| formula | symmetry | system | functional | remark | result |
|---|---|---|---|---|---|
| zinc-blende GaAs | F-43m | Se on As's site next to interstitial H, charge 0, C3v symmetry | r2SCAN | - | length of the H–Ga bond at the defect center in a supercell of 64 lattice sites with single-k-point sampling 1.610 Å; total spin moment m_spin 0 μ_B |
| substrate-free ZrO₂ film with a thickness of 8 cation layers, cut parallel to the (110) plane of the polar Pca21 crystal | - | polar axis [001], F-substituted surfaces, 3 O per 37 Å² on each face exchanged for 2 F apiece | r²SCAN+rVV10 | not checked against measurements; it may have no barrier to the lower form; only metastable; the k-mesh can miss a band edge | electron affinity (EA) based on the bulk conduction band edge, averaged over the top and bottom surfaces 5.35 eV |